Calculations on antiperovskite Ni3ZnC (211) (ISPIN = 1) with DFT (r2SCAN) yield a γ_surf of 2.05 J/m2.

Calculations on the (321) surface of TiBe12 in I4/mmm with DFT (r2SCAN) yield a γ_surf of 2.59 J/m2.

With DFT (r2SCAN), we obtain for Zn2OSe (102) in I-42d, no. 122 a γ_surf of 0.54 J/m2.

Calculations on AcAs5 (10-1) in P21/m, no. 11 with DFT (r2SCAN) yield a γ_surf of 0.41 J/m2.

With r2SCAN+rVV10, we obtain for La16MgPd15Sb32 (001) in I-42m, no. 121 a γ_surf of 0.72 J/m2.

With DFT (r2SCAN), we obtain for TiTaN3 (001) in P21/c, no. 14 a γ_surf of 1.02 J/m2.

Calculations on CaAcAl (11-20) in P63/mmc, no. 194 with DFT (r2SCAN) yield a γ_surf of 0.83 J/m2.

With DFT (r2SCAN), we obtain for Zr4Cu2In5 (311) in C2/m, no. 12 a γ_surf of 1.21 J/m2.

With DFT (r2SCAN), we obtain for the (100) surface of chalcopyrite ZnSiAs2 in I-42d a γ_surf of 0.91 J/m2.

With r2SCAN+rVV10, we obtain for AgMgCl3 (0001) in R-3, no. 148 a γ_surf of 0.15 J/m2.

With DFT (r2SCAN), we obtain for SnTe5 (101) in C2, no. 5 a γ_surf of 0.14 J/m2.

With DFT (r2SCAN), we obtain for RbPdCd3 (100) in Imma, no. 74 (remark: perhaps lowered by a distortion) a γ_surf of 0.50 J/m2.

Calculations on MgCd2ZnTe4 (001) in I-4, no. 82 with r2SCAN+rVV10 yield a γ_surf of 0.55 J/m2.

Calculations on HfZr4O (310) in C2/c, no. 15 with r2SCAN+rVV10 yield a γ_surf of 2.19 J/m2.

Calculations on PmAu5 (311) in F-43m, no. 216 with DFT (r2SCAN) yield a γ_surf of 0.98 J/m2.

Calculations on the (20-1) surface of CeCoAl in C2/m (no spin) with DFT (r2SCAN) yield a γ_surf of 1.27 J/m2.

Calculations on AlSiCN (120) in Pmc21, no. 26 with DFT (r2SCAN) yield a γ_surf of 2.48 J/m2.

With DFT (r2SCAN), we obtain for GeSiO4 (331) in Cmmm, no. 65 a γ_surf of 1.49 J/m2.

Calculations on the (10-10) surface of BaPb3O4 in P-62c (another cut) with r2SCAN+rVV10 yield a γ_surf of 0.68 J/m2.

Calculations on TiTa4Nb4 (101) in I4/mmm, no. 139 with r2SCAN+rVV10 yield a γ_surf of 2.75 J/m2.

With DFT (r2SCAN), we obtain for W2B (001) in I4/mcm, no. 140 a γ_surf of 3.18 J/m2.

With DFT (r2SCAN), we obtain for SrGeO3 (010) in P-1, no. 2 a γ_surf of 0.44 J/m2.

With DFT (r2SCAN), we obtain for FeIr3 (110) in I4/mmm, no. 139 a γ_surf of 2.81 J/m2.

Calculations on Bi16Mg7PdO48 (010) in Fmmm, no. 69 with DFT (r2SCAN) yield a γ_surf of 0.91 J/m2.

Calculations on NiAs-type TiS (10-12) with DFT (PBEsol) yield a γ_surf of 1.42 J/m2.

With DFT (r2SCAN), we obtain for HfZr (0001) in P-6m2, no. 187 a γ_surf of 1.88 J/m2.

Calculations on the (321) surface of A15 Mo3Os in Pm-3n with r2SCAN+rVV10 yield a γ_surf of 3.57 J/m2.

With DFT (r2SCAN), we obtain for MgZnS2 (100) in Pna21, no. 33 a γ_surf of 0.56 J/m2.

Calculations on the (10-10) surface of Hf4GaAlC2 in P-6m2 with DFT (r2SCAN) yield a γ_surf of 1.97 J/m2.

With DFT (r2SCAN), we obtain for the (10-1) surface of SnIrO4 in P21/c a γ_surf of 1.81 J/m2.

Calculations on the (001) surface of LaMn2Ge2 in I4/mmm with DFT (r2SCAN) yield a γ_surf of 1.20 J/m2.

With r2SCAN+rVV10, we obtain for La3AlTe6 (110) in Cmc21, no. 36 a γ_surf of 0.51 J/m2.